Computed values

According to rMS-RPBEl, a silicon-on-tin substitution (Si(Sn)) in stannite Cu2HgSe4Sn (1 in 5) (remark: doubtful: it includes the strain energy of another functional's geometry) has a substitutional energy of 0.01 eV.